| Crystal | Space group | System | Method | Remark | Result |
|---|---|---|---|---|---|
| amorphous In-Ga-Zn oxide (In:Ga:Zn = 2:1:2) | - | O atom (bonded to 3 In and 1 Ga at 2.01 to 2.23 Å), defect-free, quenched sample 6 | r2SCAN | such values missed their lab check; a learned potential made the glass | C_Q(¹⁷O) 1.86 MHz; EFG asymmetry parameter η 0.73 |
| CoSi₂ (cobalt disilicide) | Fm-3m | randomly placed Pt atoms on Co sites, 12.1 per 100 lattice sites, or 36% of the Co sites | PBEsol | - | shortest Pt–Pt distance 3.80 Å; smallest separation between any platinum atom and its nearest cobalt neighbour 3.77 Å; smallest separation between any platinum atom and its nearest silicon neighbour 2.40 Å; shortest Co–Co distance 3.74 Å; smallest separation between any cobalt atom and its nearest silicon neighbour 2.24 Å; shortest Si–Si distance 2.46 Å |
| polar orthorhombic (Pca21) HfO2 with Na on 6.25% of the cation sites and compensating vacancies on 4.69% of the O sites | - | stress-free, one quasi-random Hf30Na2O61 cell, single domain, axis 1 the long one and 3 along the polarization as counted from fluorite | r2SCAN | not checked against measurements; functionals disagree widely | piezoelectric coefficient d33 0.4 pm/V; d33,f of a substrate-clamped film along the c axis 0.05 pm/V |
| protonolysis reaction TaBr₅ + (CH₃)₂NNH₂ → Ta(CH₃N(CH₃)NH)Br₄ + HBr in the gas phase | - | - | r²SCAN-D4//ωB97X-D3(BJ) | the same calculation in ωB97M-V missed its lab check on transition metals' reaction enthalpies | ΔH_rxn at 298 K -23.6 kJ/mol |
| amorphous InGaZnO4 (cooled at 270 K/ps) | - | O atom (bonded to 4 In; to 3 In without the defect; 3.96 Å from the defect) at interstitial H (charge +1; as a hydroxyl; nearest metals Ga at 2.4 Å, Zn at 2.5 Å, Ga at 3.2 Å, Ga at 3.3 Å and In at 3.4 Å) | r2SCAN | such values missed their lab check; a learned potential made the glass | C_Q(¹⁷O) 3.57 MHz; EFG asymmetry parameter η 0.68 |
| excess Y atom dissolved in P-doped SiO2 glass with P:Si of 1:8 | - | charge +2, mean over cells' lowest sites | r2SCAN | this method missed its lab check; the glass is a bond-switching model; charge or spin leaves the guest in some cells; an electronic state is unsure | minimum interatomic distance to Y 2.09 Å |
| amorphous In-Ga-Zn-O (In:Ga:Zn = 2:1:3) | - | O atom (bonded to 2 In and 2 Zn; 3.00 Å from the defect) at an O vacancy holding one H (charge -1; as H on metal; the missing O was bonded to 1 In, 1 Ga and 1 Zn; nearest metals Zn at 1.7 Å, Ga at 1.7 Å, In at 2.3 Å, In at 2.8 Å and Zn at 3.2 Å) | LAK on r²SCAN geometries | such values missed their lab check; a learned potential made the glass; it may ionize in a larger cell; metals trap two of the electrons, and in HSE06 such forms are almost never as stable as charge +1 | C_Q(¹⁷O) -2.87 MHz |
| Ti-O scission by HOAc (aqueous, TiO₂ modeled as the cluster Ti(OH)₃-OTi(OH)₃) | - | 3 further explicit waters, etchant at 1 mol/L, a path on which the metal first binds the new group | ωB97M-V/C-PCM//B3LYP-D4 | this method missed its lab check; no saddle was found, so a constrained structure stands in for it; includes the metal's uptake of water; the metal may hold too few waters; forms with a further bridge, which can be much lower, were left out | ΔG‡ for Ti-O bond cleavage via TS3 measured from the separated reactants at 25 °C 28.6 kJ/mol |